Computed values

compound, symmetry, method, remark, enthalpy of formation [eV atom⁻¹]
ordered AlP0.25As0.25Sb0.5, "P1, #1", LDA, doubtful: it includes the strain energy of another functional's geometry, -0.30